Simulation summary

- clean Ru(0001), reaction TaCl5 → TaCl4* + Cl* at a full inhibitor layer of butanethiol (bound by BuSH → C4H9S* + ½ H2; 5.7 per nm²), supercell area of 1.57 nm²: r2SCAN+rVV10 (remark: not checked against measurements; an unconfirmed saddle; the inhibitors move aside, over an unknown barrier) transition-state energy (relative to the separated reactants) 0.90 eV, activation barrier (from the adsorbed state) 1.56 eV, shift of the transition-state energy by the inhibitor (inhibited less uninhibited surface, each at its best site) 4.84 eV
- clean Pt(111), reaction [C4H9O3P]H* + Hf(NMe2)4 → [C4H9O3P]Hf(NMe2)3* + HNMe2 (Hf(NMe2)4 = tetrakis(dimethylamido)hafnium) at a full inhibitor layer of butylphosphonic acid (bound by BuPO3H2 → PC4H10O3* + ½ H2; 4.8 per nm²), supercell area of 1.67 nm²: optB88-vdW//r2SCAN+rVV10 (remark: not checked against measurements; a chelated product may be lower) reaction energy (from the separated reactants to the adsorbed products) -2.86 eV, reaction energy (from the separated reactants to the separated products) -2.13 eV